{"compound": "Y2BiSbO8", "space_group": "Cmmm", "method": "HSEsol", "remark": "doubtful", "theoretical largest gap near EF [eV]": 1.783}